| formula | system | method | core-level Ru 3d5/2 binding energy (from the Fermi level, calibrated to one measured line) [eV] | core-level Ru 3d5/2 binding-energy shift (relative to the substrate's own line) [eV] |
|---|---|---|---|---|
| ruthenium (0001) bearing a complete H adlayer in the fcc positions | surface Ru atom (bonded to 3 H and 9 Ru, and to S of the adsorbate; 0.1 Å above the adsorbate-free surface's top heavy atom; one of 3 alike) beside adsorbed atomic S, adsorbate coverage of 0.99 per nm² | PBEsol ΔSCF on r2SCAN+rVV10 geometries | 279.90 | -0.09 |